[PBE+D3] metallic silver, (111) surface plane, 4.7 Å film (remark: doubtful): density of states within about 0.2 eV of the Fermi level = 0.294 states/eV per atom
[DFT (PBE)] PdNiGeSi [Pmn21], (100) surface, 10.0 Å film (remark: doubtful): density of states within about 0.2 eV of the Fermi level = 0.368 states/eV per atom